DFT results

## non-crystalline SiO₂ carrying 4.1 Si-CH₃ terminations per nm² of surface, C atom (in C7H6O; bonded to 3 C) of reacted benzaldehyde (turned into C8H9O (with CH3 from the slab, on Si)), θ = 0.69 nm⁻²
HSE06 ΔSCF on r²SCAN+rVV10 geometries results
remark: its lab check passed, but had no case like this; one small patch, and a learned potential made the glass; other products may be lower
C 1s core-electron binding energy (CEBE) from the adsorbate-free substrate's vacuum level on a scale anchored to one measured line: 289.25 eV

## amorphous InGaZnO4 (cooled at 3 K/ps), O atom (bonded to 2 In and 2 Ga; 2.98 Å from the defect) at an O vacancy (charge 0; the missing O was bonded to 1 In, 1 Ga and 2 Zn; nearest metals Zn at 1.4 Å, Zn at 1.7 Å, In at 2.3 Å, Ga at 2.7 Å and Ga at 3.1 Å)
HSE06 on r²SCAN geometries results
remark: such values missed their lab check; a learned potential made the glass; includes a lasting rearrangement of the glass
electric quadrupole coupling constant C_Q of the O-17 nucleus: -4.35 MHz

## SiO₂ on the polar planes of GaN, Ga atom (bonded to 3 N at 1.85 to 1.87 Å; 2.3 Å from the defect's centre; 1.2 Å into the GaN from the interface at the Ga face (0001) of GaN) at a Ga dangling bond (backed by three N) with added H (charge +2; 1.1 Å into the amorphous SiO2 from the interface at the Ga face (0001) of GaN) in a stack
HSE06 ΔSCF results
remark: atoms' shifts narrowly missed their lab check; one small model of the interface; the passivant doesn't stay bonded at the defect; a bond of the stack has broken; the defect has rebonded away from its first site
change in the same atom's Ga 2p binding energy on introducing the defect: 2.28 eV

## 4H-SiC, substitutional Co impurity at the Si site, at the 2b Wyckoff position with 4 C nearest neighbours, average distance 1.89 Å
DD-RSH-CAM results
remark: this method missed its lab check on levels
ZPL position for hole capture by a center of charge -2: 1.83 eV
lattice relaxation energy for hole capture by the -2 charge state: 0.32 eV
average phonon energy for hole capture in charge state -2: 93 meV
Huang–Rhys factor (lower bound) for hole capture in the -2 charge state: 3.4
classical barrier ΔE_b for non-radiative hole capture in the -2 charge state: 1.79 eV
E_em (radiative h⁺ capture, initial charge -2): 1.51 eV